First-principles data

Q: What does LAK ΔSCF on r2SCAN geometries give for an O atom (neighbours Ga at 1.84 Å (which has 4 O), In at 2.17 Å (6 O), In at 2.22 Å (6 O), In at 2.59 Å (6 O); 3.96 Å from the defect) at an O vacancy holding one H (charge +1; as H on metal; the missing O was bonded to 2 Ga and 1 Zn; nearest metals Zn at 2.2 Å, Ga at 2.2 Å, Ga at 2.4 Å, Zn at 2.8 Å and Ga at 3.2 Å) in amorphous InGaZnO4 (remark: not checked against measurements; a learned potential made the glass; without the cell's charged background, about 0.2 eV higher per unit of positive charge)?
A: The core-level O 1s binding-energy shift (relative to its element's mean in the defect-free film) is -0.07 eV.

Task: estimate the r2SCAN+rVV10 result for tricarbonyl(trimethylenemethane)ruthenium adsorbed on a full inhibitor layer of pivalic acid (bound by tBuCOOH + OH* → C5H9O2* + H2O; 0.7 per nm²) on methylated amorphous SiO2 (a model of SiOCH), with 2.8 Si-CH3 and 1.4 OH per nm² (1.45 nm² cell) (remark: one patch of a glass that a learned potential made; the slab may have a lower form).
Answer: shortest distance from the molecule's H to the surface's Si 2.95 Å, height of the precursor's Ru above the undisturbed layer's top heavy atom 0.1 Å and net Bader charge of the adsorbed molecule -0.01 e